Within PBE, rhombohedral ZrSi3O8 (space group R3m, #160) is found to have a unit-cell edge length a of 5.468 Å, a lattice parameter c of 28.10 Å, a mass per unit volume of 2.077 g/cm³, an average nearest-neighbour interatomic distance of 1.648 Å, a shortest Si–X distance (X in the first shell) of 1.607 Å and a maximum first-shell Si–neighbour separation r_max of 1.656 Å.